crystal  symmetry  theory  minimum principal converse piezoelectric coefficient d with the field along the polar axis [pC/N]  k²_max (thickness-shear mode) [%]  maximum effective transverse piezoelectric coefficient e31,f [C/m2]  highest thin-film figure of merit for energy harvesting (e31,f²/ε) [GPa]
BeCdSe2  Pna2_1  DFT-r2SCAN  -1.4  0.6  0.17  0.3
Mg3Ge9B36C  R3m  DFT-PBEsol  -0.7  2.1  0.28  0.3
BeCdS2  Pna2_1  DFT-r2SCAN  -2.2  1.4  0.30  1.1
GaAgSiO4  R3c  DFT-PBEsol  -2.22  5.1  0.30  2.3